- garnet-type Al$_{2}$Co$_{3}$Si$_{3}$O$_{12}$: r2SCAN+U shear modulus 95 GPa, E 244 GPa
- orthorhombic perovskite bismuth indate [Pna2$_{1}$], (100) surface plane: r2SCAN surface energy per unit area 0.92 J/m²